Q: What does ωB97M-V//ωB97X-D3(BJ) give for gaseous Co(tBu-dad) (name: (1,4-di-tert-butyl-1,4-diazabutadiene)cobalt) (remark: the doublet is spin-contaminated, so the true gap may differ much; a ground state's spin is unsure)?
A: The electronic energy of the doublet relative to the quartet is -0.03 eV.